First-principles data

tetragonal Pd3 W1 (I4/mmm, No. 139), constrained to the NbPd3 lattice / r²SCAN / lowest optical phonon frequency at Γ (imaginary shown as negative): 102.0 cm-1